r²SCAN predicts that SrAu6Ga2 (C2/m) has a cell length a of 9.982 Å, a b-axis length of 6.980 Å and a c of 5.378 Å. r²SCAN gives Ba2SrAg (Pnma) a cell length a of 8.619 Å, a b-axis length of 11.46 Å, a c of 7.754 Å, a theoretical density of 4.077 g/cm³, a mean NN distance of 3.375 Å and a shortest interatomic distance of 3.273 Å. r²SCAN gives tetragonal Zn4RuSc2 (P4/nmm) a cell length a of 6.738 Å, a c of 4.933 Å, a theoretical density of 6.711 g/cm³, a mean NN distance of 2.566 Å and a shortest interatomic distance of 2.466 Å. r²SCAN predicts that orthorhombic Zn7PtSr2 (C222) has a cell length a of 5.982 Å, a b-axis length of 6.026 Å and a c of 10.95 Å. r²SCAN predicts that a lead-on-silver substitution in tetragonal Ag4Sc (I4/m) (4.17% Pb substitution) has a cell length a of 6.628 Å, a c of 4.119 Å, an average nearest-neighbor distance at the 12-coordinate dopant site of 3.018 Å and an atomic volume change ΔΩ/Ω0 of 1.992 %. GGA-PBEsol gives Mn (P6/mmm) a cell length a of 3.851 Å, a c of 2.426 Å, a theoretical density of 8.786 g/cm³, a mean NN distance of 2.291 Å and an average bond length from Mn to its 11 closest atoms of 2.457 Å. Experiment gives Mn (body-centred cubic) a density of 7.43 g/cm³. r²SCAN gives tetragonal RhCr8 (I4/mmm) a cell length a of 8.594 Å and a c of 2.849 Å. HSE predicts that Bi2Se3 (R-3c) has a cell length a of 7.472 Å, a c of 19.53 Å, a theoretical density of 6.908 g/cm³, a mean NN distance of 2.883 Å and a shortest interatomic distance of 2.883 Å. In the lab, Bi2Se3 (tetradymite, R-3m) shows a density of 7.51 g/cm³. r²SCAN gives monoclinic Sn2Cd2P3Sb (C2) a cell length a of 13.31 Å, a b-axis length of 6.065 Å and a c of 6.126 Å. r2SCAN+D3(BJ) predicts that a molybdenum-on-tungsten substitution (site 1 of 3) in trigonal W3TaS5Se3 (P3m1) (1/9 substitution) has a cell length a of 3.254 Å, a c of 25.20 Å, an average nearest-neighbor distance at the 6-coordinate dopant site of 2.430 Å and an atomic volume change ΔΩ/Ω0 of -0.004 %. r²SCAN predicts that rhombohedral Pb2FeLiO6 (R3) (remark: doubtful: the run may have ended in a false, metastable or unconverged electronic or spin state) has a cell length a of 5.359 Å, a c of 13.82 Å, a theoretical density of 8.305 g/cm³ and a mean NN distance of 1.960 Å. r²SCAN gives a palladium-on-germanium substitution in chalcopyrite CdGeP2 (6.25% Pd substitution) a cell length a of 5.753 Å, a c of 10.85 Å, an average nearest-neighbor distance at the 4-coordinate dopant site of 2.325 Å and an atomic volume change ΔΩ/Ω0 of -0.043 %. r²SCAN predicts that rhombohedral Zr2Ti4C5 (R-3m) has a cell length a of 3.464 Å and a c of 40.51 Å. GGA-PBEsol gives tetragonal Mn3N2 (I4/mmm) a cell length a of 2.815 Å and a c of 11.57 Å. Experimentally, it has a = 2.974, c = 12.126 Å (tetragonal). GGA-PBEsol predicts that a manganese-on-cobalt substitution (site 3 of 3) in orthorhombic PtCo6Ir (Pmmm) (1/24 substitution) has a cell length a of 2.592 Å, a b-axis length of 5.204 Å, a c of 6.875 Å, an average nearest-neighbor distance at the 12-coordinate dopant site of 2.494 Å and an atomic volume change ΔΩ/Ω0 of -0.113 %. r²SCAN predicts that a zinc-on-palladium substitution in tetragonal AgPdCa4 (P4/mcc) (1/4 substitution) has a cell length a of 7.336 Å, a c of 6.631 Å, an average nearest-neighbor distance at the 10-coordinate dopant site of 3.183 Å and an atomic volume change ΔΩ/Ω0 of 1.141 %.